- orthorhombic CaMn₂O₅ (Pmmn), +1% uniaxial strain along [001]: r2SCAN longest distance from O to its first shell of neighbours 1.920 Å, mean transverse strain -0.163 %
- monoclinic C₁₀H₁₀O₂S₂ (C2/c), -0.75% biaxial strain in the (010) plane: HSE06+D3 longest distance from O to its first shell of neighbours 1.420 Å, strain normal to the (010) plane 1.103 %